| Crystal | System | Method | Remark | Result |
|---|---|---|---|---|
| an extra Ag atom in amorphous WSi2 | relaxed from the largest voids, mean over sites | PBEsol on r²SCAN geometries | the same calculation in r2SCAN missed its lab check; a learned potential made the glass; other atoms move most in some hops; single hops understate the barrier to diffusion | activation energy of the lowest-barrier elementary jump 1.50 eV; E$_{sol}$ at the TS of the minimum-barrier hop (vs. bulk Ag) 2.02 eV |
| B2 PdIn | relaxed using the r2SCAN functional | r²SCAN + SOC | - | ballistic conductance per unit area across the (001) plane 0.832 ×10¹⁵ S/m²; ballistic conductance per unit area across the (110) plane 0.816 ×10¹⁵ S/m²; ballistic conductance per unit area across the (111) plane 0.846 ×10¹⁵ S/m² |